DFT results

Within HSE06 on r²SCAN geometries, an In atom (neighbours O at 2.04, 2.13, 2.14, 2.17 and 2.33 Å; nearest metal Ga at 3.22 Å; 5.02 Å from the defect) at an O vacancy (charge +1; the missing O was bonded to 1 In and 2 Ga; nearest metals Ga at 1.7 Å, Ga at 1.9 Å, In at 2.6 Å, Ga at 3.1 Å and Zn at 3.4 Å) in non-crystalline In–Ga–Zn oxide with [In]:[Ga]:[Zn] = 2:1:2 (remark: a learned potential made the glass; this form is never the stable one in HSE06) is found to have an integrated s spin density within the atom's PAW sphere of 0.002 electrons, a p-orbital spin population in the atom's PAW sphere of 0.003 electrons and a d-orbital spin population in the atom's PAW sphere of 0.001 electrons.
C2H4 adsorbed on the Si-terminated Mo5Si3(110) surface was studied in rev-vdW-DF2 (remark: this method missed its lab check on binding energies), where its adsorption free energy in the harmonic approximation at 200 °C and 10 Pa equals -0.20 eV, its adsorption free energy in the harmonic approximation at 300 °C and 10 Pa equals 0.04 eV and its adsorption free energy in the harmonic approximation at 400 °C and 10 Pa equals 0.29 eV.